Calculated properties

compound & space group & system & theory & result \\
\hline
hexagonal zirconium telluride (Zr$_2$Te) & P6$_3$/mmc, hexagonal & - & PBEsol & density of states within about 0.2 eV of the Fermi level 0.438 states/eV per atom; shear modulus (Hill average) 57.27 GPa; Young's modulus (Hill average) 144.6 GPa; elastic constant C11 148.6 GPa; elastic constant C12 56.60 GPa; elastic constant C13 76.37 GPa \\
CaIrAlSn & Cmc21 & at 2 GPa & r2SCAN & density of states within about 0.2 eV of the Fermi level 0.427 states/eV per atom \\
Lu3InC & Pm-3m & +1.6% biaxial strain in the (110) plane & BLYP & density of states within about 0.2 eV of the Fermi level 0.150 states/eV per atom; energy relative to the unstrained cell 6.410 meV/atom; mean in-plane stress, positive in tension 2.744 GPa \\
orthorhombic CoFeCrYC & Pmmm, orthorhombic & -1.5% biaxial strain parallel to (001) & LDA & density of states within about 0.2 eV of the Fermi level 0.918 states/eV per atom; spin polarisation near the Fermi level -8.99 %; largest spin moment on one atom 0.984 μB; energy relative to the unstrained cell 6.938 meV/atom; mean in-plane stress, positive in tension -6.854 GPa \\